According to AM05, Sc2InN [R-3m] has a calculated band gap of 0.00 eV. At the PBEsol level, the Ta-V compound TaV7 [I4/mmm] (external pressure of 4 GPa) shows a calculated band gap of 0.00 eV. According to SG4, Sn8Ge3Si5 [Pm] has a calculated band gap of 0.00 eV. At the HSE06 level, Zr3AlC [Pm-3m] shows a calculated band gap of 0.00 eV. At the r2SCAN+D3(BJ) level, C6H16O14 [P-1] shows a calculated band gap of 5.62 eV. According to r2SCAN+rVV10, Ta3MoSe6Te2 [Pmm2] has a calculated band gap of 0.00 eV. At the r2SCAN level, Ba2MgAgAl4 [C2/m] (+0.8% uniaxial strain along [010]) shows a calculated band gap of 0.00 eV. At the r2SCAN level, the Mn-Pb-Al compound Mn2PbAl [P4/mmm] (in the Mn2GaAl lattice) shows a calculated band gap of 0.00 eV. At the optB86b-vdW level, the Ti-V-In compound Ti4VIn3 [I4/mmm] shows a calculated band gap of 0.00 eV. At the PBE0 level, GeF4 [Fdd2] shows a calculated band gap of 8.65 eV. According to evGW0@r2SCAN, the yttrium scandium indium nitride Y6ScInN8 [P2/m] has a calculated band gap of 1.09 eV. At the WC level, PbMg2Cl6 [P-31m] shows a calculated band gap of 4.08 eV.